tetragonal NaLiMgSnSe$_{4}$ (112) (I$\bar{4}$, no. 82); r²SCAN+rVV10; E$_{surf}$: 0.58 J m-2
2H-WS$_{2}$ (P6$_{3}$/mmc, no. 194); r²SCAN+D4; net spin moment: 0.00 μB per atom
monoclinic Cu$_{24}$As$_{7}$S$_{32}$At (Cm, no. 8); r²SCANh; calculated electronic band gap: 0.95 eV
triclinic La$_{7}$PmBi$_{7}$IO$_{32}$ (P1, no. 1); DFT (PBEsol); density ρ: 7.65 g cm⁻³; energy relative to competing phases: 40 meV/atom